Formula, Space group, System, Method, Remark, Result
reaction Mo(PhEt)2* → Mo(cyclo[C(CHCH3)CHCHCHCHCH])(PhEt)* + H* on Mo(110) precovered with 4.6 CN per nm², -, "1.75 nm² cell, PhEt: ethylbenzene", RPBE//rev-vdW-DF2, this method puts whole depositions too far uphill, ΔE_rxn (species adsorbed separately) 0.54 eV
dissociative attachment process e + TiH2Cl → H⁻ + TiHCl in the gas phase, -, -, PBE0-D3(BJ)//ωB97X-D3(BJ), not checked against measurements, thermochemical threshold Eth(0 K) 1.82 eV
H-covered Ge(001)-2×1, -, "neutral Sn atom on Ge's site, 1.28 nm² cell", HSE06-D3(BJ)//r2SCAN+rVV10, r2SCAN+rVV10 missed its lab check, "ΔE(9→top), negative when favorable -0.04 eV; E_seg, 9th → 2nd layer (negative if favorable) -0.09 eV; segregation energy from the ninth to the third atomic layer (between the dimer rows), negative if favourable -0.21 eV; E(layer 3, under a dimer row) − E(layer 9) 0.12 eV; layer-9-to-layer-4 segregation energy, inter-row position, negative values favour segregation -0.13 eV; E(layer 4, under a dimer row) − E(layer 9) 0.13 eV"
OH-terminated amorphous SiO2 (4.1 OH nm⁻²), -, "reaction Mo(CO)6 → Mo(CO)5* + CO at a full inhibitor layer of butyl(dimethylamino)dimethylsilane (bound by SiMe2(nBu)(NMe2) + H* → SiC6H15* + C2H7N; 2.1 per nm²), 10 Pa gas pressure, 1.45 nm² cell", transition-state theory on ωB97M-V//r2SCAN+rVV10, not checked against measurements; one patch of a glass that a learned potential made; the slab has a lower form; with estimated vibrations, "Arrhenius activation energy Ea with the adsorbed state as initial state, T = 250 °C 1.47 eV; log10 of the rate constant from the adsorbed state in s⁻¹ at 250 °C -2.0; log10 of the backward rate constant (s⁻¹) at 250 °C 8.5; log10 of the reaction probability per surface collision at 250 °C -14.9"
"oxygen vacancy with incorporated nitrogen near the interface of amorphous SiO2 on amorphous InGaZnO4, model 2", -, "3.2 Å deep in a-InGaZnO4, measured from interface 1", HISS, one site in one model; a nearby site is lower; a lower state of another sort isn't counted; a lower structure may be missing; not checked against measurements, "E_reaction (passivation, N2 reservoir) at EF = E_midgap of amorphous InGaZnO4, negative for exothermic 2.21 eV; passivation reaction energy with NH3 as source and 3/2 H2 as by-product, EF at mid-gap of amorphous InGaZnO4 (negative if exothermic) 3.44 eV"
clean Si-Co-Si trilayer-terminated CoSi2(111), -, "Si atom (in C8H21N2Si; bonded to H and 2 N, and to Co of the surface) of reacted SiH2(NHtBu)2 (split into C8H21N2Si (on Co and Si) and H (on Co and Si)), coverage 0.91 × 10¹⁴ cm⁻²", r2SCAN on r2SCAN+rVV10 geometries, other products may be lower, "Si Bader charge (ground state) 2.19 e; final-state partial charge on Si from Bader analysis, including the charge of the core hole 1.57 e; number of electrons gained by the adsorbate on core-hole formation from Bader analysis, which overestimates the charge transfer 0.96"
"gas-phase dissociation 1,3,5-C6H3F3⁻ → C6H3F2 (SMILES Fc1c[c]cc(F)c1) + F⁻", -, "parent molecule: 1,3,5-trifluorobenzene", ωB97M-V//ωB97X-D3(BJ), not checked against measurements; the ion is at best metastable, 0 K dissociation energy 1.57 eV
PCl3(ads) on clean Cu(111), -, "coverage 1.14 per nm², reacted: split into P (on Cu) and 3 × Cl (on Cu), 3 P-Cl bonds opened", rev-vdW-DF2, the same calculation in r2SCAN+rVV10 missed its lab check; other products may be lower, reactive adsorption energy from the gas (negative if exothermic) -3.35 eV
gas-phase conversion of TiCl4 to Ti(OOH)Cl3 via protonolysis by H2O2 with release of HCl, -, -, ωB97X-D3(BJ), -, "ΔrS(298 K, 1 bar) -3.3 J/(mol K); zero-point vibrational energy contribution to the heat of reaction -8.3 kJ mol⁻¹"
OH-terminated amorphous Al2O3 (7.2 OH nm⁻²), -, "Mo(CO)6 adsorbed on a full inhibitor layer of hexafluoroacetylacetone (enol) (bound by Hhfac + OH* → C5HO2F6* + H2O; 2.7 per nm²), 1.11 nm² of surface per supercell", transition-state theory on HSE06-D3(BJ)//r2SCAN+rVV10, not checked against measurements; one patch of a glass that a learned potential made; the slab has a lower form; with estimated vibrations, log10 k_des (k_des in s⁻¹) for desorption of the intact molecule at 150 °C 12.5
CI⁺ formation from gaseous CBrI⁺ by neutral loss of Br, -, -, ωB97M-V//ωB97X-D3(BJ), not checked against measurements, 0 K dissociation energy 2.77 eV
hafnium zirconate (HfZrO4), Pc, "nearest-neighbor Al_{Zr}–N_{O} pair, ordered alloy, ground-state structure in each charge state", HSE, the supercell may bias an open shell's anisotropy; not checked against measurements, "CTL (+1/-1) referenced to the valence band edge, cell volume changed hydrostatically by -1.5% 2.407 eV; CTL (+1/-1) referenced to the valence band edge, cell volume changed hydrostatically by +1.5% 2.454 eV; thermodynamic transition level ε(+1/-1) relative to the valence band maximum under -2% biaxial strain in the (001) plane 2.376 eV; thermodynamic transition level ε(+1/-1) relative to the valence band maximum under +2% biaxial strain in the (001) plane 2.474 eV; thermodynamic transition level ε(+1/-1) relative to the valence band maximum, uniaxial stress along [100] giving -1% strain 2.425 eV; thermodynamic transition level ε(+1/-1) relative to the valence band maximum, uniaxial stress along [100] giving +1% strain 2.430 eV"
adsorbate-free β-Si3N4(0001), -, "O atom (in C2H3O; bonded to C, and to Si of the surface) of reacted acetic acid (split into C2H3O (on N and Si) and OH (on Si)), coverage 0.67 × 10¹⁴ cm⁻²", PBEsol ΔSCF on r2SCAN+rVV10 geometries, "its lab check passed, but had no case like this; the surface is metastable, as it has a lower form; other products may be lower; less sure, as electrons probably drifted into a level that the hole pulls down", O 1s XPS binding energy referred to the vacuum level of the surface before adsorption and calibrated to a single measured peak 538.98 eV
chlorine substituting for oxygen in amorphous indium gallium oxide with In:Ga = 1:2, -, "O site, original bond lengths 1.83 Å (Ga), 2.06 Å (In), 2.15 Å (In), Fermi energy at the CBM, relative to ½Cl2 and ½O2", HSE, a learned potential made the glass; not checked against measurements; one site in one model, charged-state formation energy (q = +1) 2.29 eV; charged-state formation energy (q = -1) 3.00 eV
unsupported 8-cation-layer HfO2 (112) slab cleaved from the tetragonal P42/nmc phase, -, "orientation given for a 3.6 × 3.6 × 5.2 Å bulk cell, each surface carrying 3 adsorbed HF per 36 Å²", r2SCAN+rVV10, not checked against measurements; it may have no barrier to the lower form; only metastable, bond length averaged over cation layer 1 as counted from each of the two surfaces 2.090 angstrom; bond length averaged over cation layer 2 as counted from each of the two surfaces 2.099 angstrom; bond length averaged over cation layer 3 as counted from each of the two surfaces 2.132 angstrom; bond length averaged over cation layer 4 as counted from each of the two surfaces 2.127 angstrom
CH3NH on the mixed aluminum/rhodium-terminated RhAl (110) surface, -, -, RPBE//rev-vdW-DF2, the same calculation in rev-vdW-DF2 missed its lab check, "ΔEf (vs. CH4(g), NH3(g), H2(g)) 1.22 eV"